Simulation summary

According to r²SCAN, CoSbAs (P21/c) has an electrons per atom (filled shells, As 4s) of 1.7, a band centre from the valence band top (filled shells, As 4s) of -11.26 eV, an electrons per atom (filled shells, As 4p) of 3.5 and a band centre from the valence band top (filled shells, As 4p) of -3.69 eV.
At the r²SCAN level, BaBi2O6 (Fddd) shows a volume of 17 Å³/atom.
According to r²SCAN, Li4CaCu3F12 (Im-3) has a site moments (Cu) of 0.76 μB and a site moments (F) of 0.06 μB.
According to r²SCAN, Co3Ni2Rh2 (C2/m) has a mean Bader basin volume (Co) of 10.5 Å³, a mean Bader basin volume (Ni) of 10.7 Å³ and a mean Bader basin volume (Rh) of 14.8 Å³.